Calculated properties

1. Si [Fd-3m], Pt on Si's site at the Frank partial of vacancy type, Burgers vector 1/3⟨111⟩, line along ⟨110⟩, fault plane (111), core structure: 5/7 ring, with every atom fourfold, one defect per 15.4 Å of line: r2SCAN meta-GGA (remark: not checked against measurements) transition level above the bulk valence band (0/-1, at the core) 0.49 eV, transition level above the bulk valence band (+1/0, in the bulk) 0.25 eV, transition level above the bulk valence band (0/-1, in the bulk) 0.66 eV